First-principles data

Task: estimate the GGA-PBEsol result for MgNb2S4 (Imm2) (at 4 GPa).
Answer: isotropic shear modulus μ (Hill approximation) 33.02 GPa, aggregate Young's modulus Y (VRH) 90.17 GPa, polycrystalline Poisson's ratio ν (Hill average) 0.365, speed of sound (longitudinal, polycrystalline) 5.799 km s⁻¹ and polycrystalline transverse sound velocity 2.671 km s⁻¹

Q: What does EAM (force field) give for MgCo2 (Fd-3m)?
A: The isotropic shear modulus μ (Hill approximation) is 50.28 GPa, the aggregate Young's modulus Y (VRH) is 133.6 GPa, the elastic stiffness constant C11 is 193.2 GPa, the elastic stiffness constant C12 is 98.73 GPa, the elastic stiffness constant C44 is 52.40 GPa and the polycrystalline Poisson's ratio ν (Hill average) is 0.329.

Q: What does LDA give for ScSeTe (P-1)?
A: The isotropic shear modulus μ (Hill approximation) is 25.95 GPa, the aggregate Young's modulus Y (VRH) is 66.93 GPa, the polycrystalline Poisson's ratio ν (Hill average) is 0.290, the speed of sound (longitudinal, polycrystalline) is 3.951 km s⁻¹, the polycrystalline transverse sound velocity is 2.150 km s⁻¹ and the elastic Debye temperature θD is 244.9 K.

Task: estimate the EAM (force field) result for D022 TiAl3 (I4/mmm) (remark: doubtful: it relaxed to a cell whose proportions differ from the given one's by over 8%).
Answer: isotropic shear modulus μ (Hill approximation) 20.40 GPa, aggregate Young's modulus Y (VRH) 53.69 GPa, elastic stiffness constant C11 71.79 GPa, elastic stiffness constant C12 44.24 GPa, elastic stiffness constant C13 37.27 GPa and elastic stiffness constant C33 60.50 GPa
Measurements on it find a shear modulus of 93 GPa (tI8, polycrystal, average of single-crystal constants), a Young's modulus of 220 GPa (nanoindentation), a C11 of 217.7 GPa (tetragonal, single crystal), a C12 of 57.7 GPa (tetragonal, single crystal), a C13 of 45.5 GPa (tetragonal, single crystal) and a C33 of 217.5 GPa (tetragonal, single crystal).